DFT results

When the reaction Ir(C2H4)2(acac)* → Ir(C2H4)(acac)* + C2H4* on Ir(111) precovered with 5.0 C2H5 per nm² (1.61 nm² cell, acac: acetylacetonate) is calculated with harmonic transition-state theory on optB88-vdW//rev-vdW-DF2 (remark: the same calculation in rev-vdW-DF2 missed its lab check on clean surfaces' barriers; DFT didn't follow the whole path; may be too fast, as any rise to the separated fragments isn't counted), the decadic logarithm of the forward rate coefficient in s⁻¹ at 200 °C is -7.3, the decadic logarithm of the forward rate coefficient in s⁻¹ at 300 °C is -3.6 and the decadic logarithm of the forward rate coefficient in s⁻¹ at 400 °C is -1.0.

We ran harmonic transition-state theory on optB88-vdW//rev-vdW-DF2 on the reaction Ru(PhEt)(chd)* + O* → Ru(chd)* + cyclo[C(CH2CH3)CH(O)CHCHCHCH]* on Ru(10-15) precovered with 5.9 O per nm² (1.69 nm² cell, PhEt: ethylbenzene, chd: 1,3-cyclohexadiene) (remark: the same calculation in rev-vdW-DF2 missed its lab check on clean surfaces' barriers; a bond is so stretched that an adsorbate may be little more than its pieces; the layer rearranges into a higher form than its reference, and a lower one may exist; the search may have missed a lower arrangement of the layer; the barrier may be too low, as DFT didn't follow the whole path; only an estimate, as no saddle converged; may be too fast, as any rise to the separated fragments isn't counted) and found that its log10 of the forward rate coefficient in s⁻¹ per surface site at 200 °C, for unit coverages of the reactants is -0.7, its log10 of the forward rate coefficient in s⁻¹ per surface site at 300 °C, for unit coverages of the reactants is 1.8 and its log10 of the forward rate coefficient in s⁻¹ per surface site at 400 °C, for unit coverages of the reactants is 3.6.

When the reaction AlH(Cp)* → AlH* + (Cp)* on Al-terminated D023-ZrAl3(110) is calculated with harmonic transition-state theory on RPBE//rev-vdW-DF2, the decadic logarithm of the forward rate coefficient in s⁻¹ at 200 °C is 7.5, the decadic logarithm of the forward rate coefficient in s⁻¹ at 300 °C is 8.4, the decadic logarithm of the forward rate coefficient in s⁻¹ at 400 °C is 9.0 and the log10 of the site-normalized backward rate constant in s⁻¹ at unit coverages, 300 °C is 9.5.

We ran harmonic transition-state theory on optB88-vdW//rev-vdW-DF2 on the reaction SiH3Cl* → SiH2Cl* + H* on Ni/Si-terminated NiSi(111) precovered with 6.9 Cl per nm² (1.16 nm² cell) (remark: the same calculation in rev-vdW-DF2 missed its lab check on clean surfaces' barriers) and found that its decadic logarithm of the forward rate coefficient in s⁻¹ at 200 °C is 3.9, its decadic logarithm of the forward rate coefficient in s⁻¹ at 300 °C is 5.2 and its decadic logarithm of the forward rate coefficient in s⁻¹ at 400 °C is 6.1.

When the reaction Rh(CO)2* → Rh(CO)* + CO* on Rh(111) is calculated with harmonic transition-state theory on RPBE//rev-vdW-DF2 (remark: a ligand is bound by another atom than usual), the decadic logarithm of the forward rate coefficient in s⁻¹ at 200 °C is 11.8, the decadic logarithm of the forward rate coefficient in s⁻¹ at 300 °C is 12.0 and the decadic logarithm of the forward rate coefficient in s⁻¹ at 400 °C is 12.2.

When the reaction Ru(acac)3* → Ru(acac)2* + acac* on Al/Ru-terminated RuAl(110) (acac: acetylacetonate) is calculated with harmonic transition-state theory on optB88-vdW//rev-vdW-DF2 (remark: the same calculation in rev-vdW-DF2 missed its lab check on barriers), the decadic logarithm of the forward rate coefficient in s⁻¹ at 200 °C is 6.9, the decadic logarithm of the forward rate coefficient in s⁻¹ at 300 °C is 7.9, the decadic logarithm of the forward rate coefficient in s⁻¹ at 400 °C is 8.5, the log10 of the site-normalized backward rate constant in s⁻¹ at unit coverages, 300 °C is 2.1 and the log10 of the reaction probability per incident gas molecule at 300 °C is 0.0.

We ran harmonic transition-state theory on rev-vdW-DF2 on the reaction Ni(Me-amd)2* → Ni(Me-amd)* + Me-amd* on Al/Ni-terminated NiAl(110) precovered with 12.2 Al per nm² (1.64 nm² cell, Me-amd: N,N'-dimethylacetamidinate) (remark: this method missed its lab check on clean surfaces' barriers; the surface itself rearranges; an adsorbed state may be short-lived; the barrier may be far too high, as the top wasn't joined to the reactant; no saddle, as the path falls straight to the products; may be too fast, as any rise to the separated fragments isn't counted; further bonds break past the saddle) and found that its decadic logarithm of the forward rate coefficient in s⁻¹ at 200 °C is 3.1, its decadic logarithm of the forward rate coefficient in s⁻¹ at 300 °C is 4.4 and its decadic logarithm of the forward rate coefficient in s⁻¹ at 400 °C is 5.3.

We ran harmonic transition-state theory on r2SCAN+rVV10//rev-vdW-DF2 on the reaction Ta((CH3)3CN)(N(CH3)2)3(NH3)* → Ta((CH3)3CN)(HN(CH3)2)(N(CH3)2)2(NH2)* on N-terminated ε-TaN(10-11) (remark: the same calculation in rev-vdW-DF2 missed its lab check on barriers; a pose with a barely broken bond is lower; further bonds break past the saddle) and found that its decadic logarithm of the forward rate coefficient in s⁻¹ at 200 °C is 4.3, its decadic logarithm of the forward rate coefficient in s⁻¹ at 300 °C is 6.0 and its decadic logarithm of the forward rate coefficient in s⁻¹ at 400 °C is 7.2.